Simulation summary

Crystal  Symmetry  System  Functional  Remark  Result
trigonal Ba₃Ir₂H₁₂  P3̄m1  -  DFT-r2SCAN  -  rms displacement along one axis at 298 K (Ba) 0.122 Å; rms displacement along one axis at 298 K (Ir) 0.104 Å; rms displacement along one axis at 298 K (H) 0.179 Å
orthorhombic CsNaTiO₃  Cmcm  holes  r2SCAN+SOC  -  Seebeck coefficient at 600 K (doping 1e+18 per cm³) 786 μV/K; Seebeck coefficient at 600 K (doping 1e+19 per cm³) 587 μV/K; Seebeck coefficient at 600 K (doping 1e+20 per cm³) 389 μV/K; Seebeck coefficient at 600 K (doping 1e+21 per cm³) 194 μV/K
tetragonal AgCu₂TaS₄  P4̄2m  -  DFT-r2SCAN  -  highest polar longitudinal frequency 410 cm-1
NaCaSiO3(OH)  P21  holes  HSE06+SOC  The holes are so heavy that they may hop rather than move in bands, which the calculation assumes  Seebeck coefficient at 600 K (doping 1e+18 per cm³) 815 μV/K; Seebeck coefficient at 600 K (doping 1e+19 per cm³) 617 μV/K; Seebeck coefficient at 600 K (doping 1e+20 per cm³) 419 μV/K; Seebeck coefficient at 600 K (doping 1e+21 per cm³) 221 μV/K